First-principles data

r²SCAN gives a K atom occupying a Ba lattice site (K_Ba) in BaCa3Ir in #166 (1 out of 7) a ΔE_sub of 0.27 eV.

GGA-PBEsol gives Ga3Al2P4As in Cm an a of 6.722 Å, a cell parameter along the b axis of 3.896 Å, a cell parameter along the c axis of 15.99 Å, a crystal density of 3.699 g/cm3, an average nearest-neighbor distance of 2.368 Å and an average distance from As to its 4 nearest neighbors of 2.417 Å.

r²SCAN predicts that a Fe atom occupying a Mn lattice site (Fe_Mn) in Cs2MnSnTe4 in #2 (1 out of 4) has a ΔE_sub of 1.34 eV.

HSE predicts that the K2NiF6 (110) surface in #225 (11.4 Å slab) has a computed lowest direct bandgap of 4.472 eV.

r²SCAN+rVV10 gives the Y2BiSbO8 (010) surface in #65 (3.6 Å slab) an ionization energy of 6.24 eV.

r²SCAN gives neutral I on the Br site (I_Br) in a sheet of ordered BiOBr0.5I0.5 (24-atom supercell) (remark: doubtful) an ionization energy of 6.68 eV.

r²SCAN gives the TaAu4 (110) surface in #139 (6.2 Å slab) a vacuum work function of 4.78 eV.

r²SCAN+D3(BJ)-ATM predicts that a sheet of Sn5S8Se2 in C2/m (1 layer) has a directionally averaged hole effective mass (harmonic mean) of 0.423 mₑ.

GGA-PBEsol predicts that In2MnMoO6 in #146 has a net magnetic moment μ of 0.69 μB per atom.

GGA-PBEsol gives the Sr4Cu2Al3 (010) surface in #12 (6.0 Å slab) a DOS near E_F (about ±0.2 eV) of 0.746 states/eV per atom.

GGA-PBEsol predicts that an Au atom occupying a Pd lattice site (Au_Pd) (site 2 of 3) in YSc4Pd5 in #123 (1 out of 20) has a ΔE_sub of 0.06 eV.

GGA-PBEsol predicts that a neutral Ga monovacancy (V_Ga) in ordered In0.5Ga0.5S in #140 (32-atom supercell, elemental reference states) has an E_f of 3.32 eV.